DFT results

Within r²SCAN, NaSbP2S6 in P2_1/c, No. 14 is found to have a calculated band gap E_g of 2.3 eV.